DFT results

Q: What does PBEsol (partly with r2SCAN force constants) + T-matrix and Boltzmann transport give for gallium-site antimony (SbGa) in cubic GaP (defect charge +2, concentration 1e20 cm⁻³, carrier-phonon scattering not included) (remark: the same calculation in r2SCAN missed its lab check on dopants that give free carriers; the defect's scattering is probably a little low)?
A: The lattice thermal conductivity at 300 K with defect scattering from force-constant changes only is 75.0 W/m-K.

Task: estimate the r2SCAN result for an O atom (bonded to 3 In and 1 Zn at 2.09 to 2.16 Å) in amorphous In-Ga-Zn oxide (In:Ga:Zn = 3:1:2) (defect-free, quenched sample 7) (remark: such values missed their lab check; a learned potential made the glass).
Answer: ¹⁷O quadrupole coupling constant (C_Q) 3.03 MHz and asymmetry η$_Q$ of the quadrupole coupling tensor 0.59

Q: What does r2SCAN give for an In atom (bonded to 4 O and 1 H; to 5 O without the defect; 2.03 Å from the defect) at interstitial H (charge -1; as H on metal; nearest metals In at 2.0 Å, In at 2.0 Å, Zn at 2.4 Å, Zn at 2.8 Å and In at 3.6 Å) in a-In–Ga–Zn–O with cation ratio In:Ga:Zn = 5:1:3 (remark: not checked against measurements; a learned potential made the glass; usually not the lowest form at this charge; without the cell's charged background, about 0.2 eV higher per unit of positive charge; with the core hole its sign may differ)?
A: The initial-state contribution to the In 1s binding energy shift from the average over In atoms in the defect-free film is 0.11 eV and the initial-state In 1s core-level shift (CLS) from the same atom's binding energy in the pristine structure is -0.10 eV.

Task: estimate the rev-vdW-DF2 result for the surface reaction Al(CH$_3$)(ads) + H(ads) → Al(ads) + CH$_4$(ads) on Al-terminated Al$_3$Ta(110).
Answer: Al-C separation at the saddle point for the dissociating bond 2.24 angstrom, forming C-H bond distance at the TS 1.43 angstrom, magnitude of the TS imaginary frequency with the slab atoms held fixed 1336 cm^-1 and change in forward activation energy on including zero-point energy -0.01 eV

Q: What does HISS give for V_O + N near the interface of a-HfO$_2$ on a-InGaZn$_4$O$_7$ (1.0 Å into the a-HfO$_2$ from interface 1) (remark: one site in one model; shallow levels aren't counted; a nearby site is lower; a lower state of another sort isn't counted; includes a wider rearrangement of the stack)?
A: The preferred charge state for a Fermi level at the valence band top of amorphous InGaZn$_4$O$_7$ is 3 e and the charge state of lowest formation energy at the conduction band minimum of amorphous InGaZn$_4$O$_7$ is -1 e.

Task: estimate the r2SCAN ΔSCF on r2SCAN+rVV10 geometries result for a Ni atom (in C10H10Ni; bonded to 8 C) of reacted NiCp2 (inserted into a surface Si-Si bond) on Si(100)-(2×1):H with H–Si–Si–H dimers (surface concentration Γ = 0.85 nm⁻²) (remark: its lab check passed, but had no case like this; its calibration, in a metal, may not carry over; other products may be lower; less sure for a transition metal in a compound).
Answer: Ni 2p3/2 XPS binding energy referred to the vacuum level of the surface before adsorption and calibrated to a single measured peak 858.27 eV

Task: estimate the LAK + Boltzmann transport with a constant mean free path result for Cd$_2$PdLa (space group Cmcm) (r2SCAN-relaxed structure, a < c < b) (remark: the same calculation in r2SCAN missed its lab check; a component's sign depends on the scattering that is assumed; so anisotropic that a polycrystal's value can lie far from the mean).
Answer: ordinary Hall coefficient R$_0$ at 295 K in a weak field parallel to a (negative for electron-like carriers) 0.758 ×10⁻¹⁰ m³/C, ordinary Hall coefficient R$_0$ at 295 K in a weak field parallel to b (negative for electron-like carriers) 4.92 ×10⁻¹⁰ m³/C, ordinary part of the weak-field Hall coefficient at 295 K for H//c (R$_H$ < 0 if electron-like) 4.38 ×10⁻¹⁰ m³/C and ordinary Hall coefficient R$_0$ in the weak-field limit at 295 K, averaged over directions (negative for electron-like carriers) 3.35 ×10⁻¹⁰ m³/C

Task: estimate the r2SCAN result for a Zn atom (bonded to 4 O; 3.28 Å from the defect) at interstitial H (charge +1; as a hydroxyl; nearest metals Ga at 2.4 Å, Ga at 2.5 Å, In at 2.5 Å, In at 2.6 Å and Zn at 3.3 Å) in amorphous form of InGaZnO$_4$ (remark: not checked against measurements; a learned potential made the glass; without the cell's charged background, about 0.2 eV higher per unit of positive charge; with the core hole its sign may differ).
Answer: initial-state contribution to the Zn 1s binding energy shift from the average over Zn atoms in the defect-free film 0.19 eV and initial-state Zn 1s core-level shift (CLS) from the same atom's binding energy in the pristine structure 0.11 eV

Q: What does r2SCAN+rVV10 give for the reaction Al* + 3 F* + HCOOH(g) → Al vacancy + AlF2(HCOO)(g) + HF(g) at a top Al atom (originally bonded to 4 F and 2 O) on AlOF in amorphous form (with surface reconstruction, 1.39 nm² surface cell) (remark: this method missed its lab check on which materials etch; one site of one small amorphous model)?
A: The overall reaction energy per atom removed is 5.23 eV.

Task: estimate the PW6B95-D3(BJ)//ωB97X-D3(BJ) result for the protonolysis channel of the gas-phase MoF6 + (CH3)2NNH2 reaction leading to Mo(CH3N(CH3)NH)F5 + HF (remark: the same calculation in ωB97M-V missed its lab check on transition metals' reaction enthalpies).
Answer: molar reaction enthalpy Δ$_r$H at T = 298 K -62.1 kJ/mol

Q: What does HSE06 give for gallium-site iridium (IrGa) in wurtzite GaN (M$_{tot}$ = 2 μ_B at q = 0, M$_{tot}$ = 3 μ_B at q = -1) (remark: such barriers missed their lab check, and real ones can be far lower)?
A: The ΔE$_b$ for electron capture, q = 0 (classical, from potential energy curves along the configuration coordinate) is 0.00 eV, the Marcus barrier for conduction-band electron capture by the 0 charge state is 0.00 eV and the Marcus-theory energy barrier to hole capture, initial charge -1 is 1.39 eV.

Q: What does r2SCAN+rVV10 give for the reaction Si-O + HF → Si-F + H-O of one molecule with one Si-O bond in Si$_{32}$C$_{16}$O$_{48}$H$_{32}$ supercell representing OSG (SiCOH) with one CH$_2$ bridge per three oxygen bridges (site selected for a low-energy activated complex, Si–O distance 1.62 Å, first shell of 3 O and 1 C for the attacked Si and 2 Si for the leaving O, Si–O–Si = 127°) (remark: this method missed its lab check on reaction energies; the glass is a bond-switching model; the attacked bond doesn't fully break)?
A: The G(products) − G(reactants) at 25 °C with each gas at 1 bar is 0.59 eV, the G(products) − G(reactants) at 400 °C with each gas at 1 bar is 1.18 eV and the G(products) − G(reactants) at 900 °C with each gas at 1 bar is 1.94 eV.

Task: estimate the r2SCAN molecular dynamics result for one impact of a neutral 50 eV Ar atom on clean W(110) (incident along the normal, on a line that passes 0.87 Å from W at the top and 0.84 Å from W 2.1 Å below the top, slab at 0 K) (remark: one trajectory, not a mean).
Answer: max. Ar depth relative to the highest host atom (positive below, negative above) -0.75 angstrom, projectile–W d$_{min}$ over the whole run 1.44 angstrom and maximum recoil energy E$_r$,max of W slab atoms 12.88 eV

Q: What does r2SCAN+rVV10//rev-vdW-DF2 give for an adlayer of dmbd on Ru(0001) (1.02 nm² cell, dmbd: 2,3-dimethylbutadiene) (remark: not checked against measurements; a forced packing, past saturation)?
A: The average adsorption energy per adsorbate at a coverage of 3.9 nm⁻² (negative if bound) is -1.11 eV.

Q: What does r2SCAN+rVV10 give for antipolar orthorhombic Pbca HfO$_2$ (film constrained in plane to the (001) net of the polar phase, biaxially strained by -1%, in its own energetically favored orientation)?
A: The effective coordination of Hf atoms is 6.9, the mean bond length around Hf is 2.128 angstrom, the effective coordination of O atoms is 3.5 and the mean bond length around O is 2.126 angstrom.

Task: estimate the optB88-vdW//rev-vdW-DF2 result for the reaction RuO2* → RuO* + O* on Al-terminated RuAl(100) precovered with 20.5 O per nm² (slab area 1.07 × 10⁻¹⁴ cm² per cell) (remark: this method puts whole depositions too far uphill; the surface itself rearranges; the layer rearranges into a higher form than its reference, and a lower one may exist; an adsorbed state may be short-lived; the layer has a lower arrangement that the search missed; may include a further rebuilding of the surface).
Answer: energy change of the surface reaction, each species adsorbed on its own -4.23 eV